- gas-phase reaction Te(SiMe3)2 → Te(SiMe3) + SiMe3: a collision-limit estimate on CCSD(T)//PBE0-D3(BJ) (remark: not checked against measurements; spin-orbit coupling is treated only roughly) log10 of an upper bound on the high-pressure rate constant in s⁻¹ (200 °C) -12.7, log10 of an upper bound on the high-pressure rate constant in s⁻¹ (300 °C) -7.1, log10 of an upper bound on the high-pressure rate constant in s⁻¹ (400 °C) -3.1
- gas-phase reaction Li(tfac) → Li + tfac, tfac: trifluoroacetylacetonato: a collision-limit estimate on r2SCAN-D4//PBE0-D3(BJ) (remark: not checked against measurements) log10 of an upper bound on the high-pressure rate constant in s⁻¹ (200 °C) -37.0, log10 of an upper bound on the high-pressure rate constant in s⁻¹ (300 °C) -27.5, log10 of an upper bound on the high-pressure rate constant in s⁻¹ (400 °C) -20.9
- the gas-phase reaction PbH3 → PbH2 + H: a collision-limit estimate on PBE0-D3(BJ) (remark: not checked against measurements) log10 of an upper bound on the high-pressure rate constant in s⁻¹ (200 °C) 1.2, log10 of an upper bound on the high-pressure rate constant in s⁻¹ (300 °C) 3.7, log10 of an upper bound on the high-pressure rate constant in s⁻¹ (400 °C) 5.6
- the gas-phase reaction SbH2(NHMe) → SbH2 + NHMe: a collision-limit estimate on ωB97M-V//PBE0-D3(BJ) (remark: not checked against measurements) log10 of an upper bound on the high-pressure rate constant in s⁻¹ (200 °C) -6.6, log10 of an upper bound on the high-pressure rate constant in s⁻¹ (300 °C) -2.3, log10 of an upper bound on the high-pressure rate constant in s⁻¹ (400 °C) 0.7
- gas-phase reaction IrCp(vtms)(CO) → IrCp(vtms) + CO, vtms: vinyltrimethylsilane: a collision-limit estimate on r2SCAN-D4//PBE0-D3(BJ) (remark: not checked against measurements) log10 of an upper bound on the high-pressure rate constant in s⁻¹ (200 °C) -9.5, log10 of an upper bound on the high-pressure rate constant in s⁻¹ (300 °C) -4.8, log10 of an upper bound on the high-pressure rate constant in s⁻¹ (400 °C) -1.4
- gas-phase reaction Mo(NtBu)2(Me-amd)2 → Mo(NtBu)2(Me-amd) + Me-amd, Me-amd: N,N'-dimethylacetamidinato: a collision-limit estimate on r2SCAN-D4//PBE0-D3(BJ) (remark: not checked against measurements) log10 of an upper bound on the high-pressure rate constant in s⁻¹ (200 °C) -9.4, log10 of an upper bound on the high-pressure rate constant in s⁻¹ (300 °C) -4.0, log10 of an upper bound on the high-pressure rate constant in s⁻¹ (400 °C) -0.2
- gas-phase reaction Cu(hfac)2 → Cu(hfac) + hfac, hfac: hexafluoroacetylacetonato: a collision-limit estimate on ωB97M-V//PBE0-D3(BJ) (remark: not checked against measurements) log10 of an upper bound on the high-pressure rate constant in s⁻¹ (200 °C) -12.3, log10 of an upper bound on the high-pressure rate constant in s⁻¹ (300 °C) -6.3, log10 of an upper bound on the high-pressure rate constant in s⁻¹ (400 °C) -2.2
- gas-phase reaction LaCl2(OSiMe3) → LaCl2 + OSiMe3: a collision-limit estimate on r2SCAN-D4//PBE0-D3(BJ) (remark: not checked against measurements) log10 of an upper bound on the high-pressure rate constant in s⁻¹ (200 °C) -40.8, log10 of an upper bound on the high-pressure rate constant in s⁻¹ (300 °C) -30.3, log10 of an upper bound on the high-pressure rate constant in s⁻¹ (400 °C) -23.0
- gas-phase reaction InMe3 → InMe2 + Me: a collision-limit estimate on r2SCAN-D4//PBE0-D3(BJ) (remark: not checked against measurements) log10 of an upper bound on the high-pressure rate constant in s⁻¹ (200 °C) -8.1, log10 of an upper bound on the high-pressure rate constant in s⁻¹ (300 °C) -3.5, log10 of an upper bound on the high-pressure rate constant in s⁻¹ (400 °C) -0.2
- the gas-phase reaction V(OMe)4 → V(OMe)3 + OMe: a collision-limit estimate on ωB97M-V//PBE0-D3(BJ) (remark: not checked against measurements; unsure, as CCSD(T) disagrees) log10 of an upper bound on the high-pressure rate constant in s⁻¹ (200 °C) -16.3, log10 of an upper bound on the high-pressure rate constant in s⁻¹ (300 °C) -10.0, log10 of an upper bound on the high-pressure rate constant in s⁻¹ (400 °C) -5.6
- the gas-phase reaction GeCl3(NEtMe) → GeCl3 + NEtMe: a collision-limit estimate on ωB97M-V//PBE0-D3(BJ) (remark: not checked against measurements) log10 of an upper bound on the high-pressure rate constant in s⁻¹ (200 °C) -12.8, log10 of an upper bound on the high-pressure rate constant in s⁻¹ (300 °C) -7.1, log10 of an upper bound on the high-pressure rate constant in s⁻¹ (400 °C) -3.1
- the gas-phase reaction [La(SiMe3)3]2 → 2 La(SiMe3)3: a collision-limit estimate on ωB97M(2)//PBE0-D3(BJ) (remark: not checked against measurements) log10 of an upper bound on the high-pressure rate constant in s⁻¹ (200 °C) -14.5, log10 of an upper bound on the high-pressure rate constant in s⁻¹ (300 °C) -7.9, log10 of an upper bound on the high-pressure rate constant in s⁻¹ (400 °C) -3.4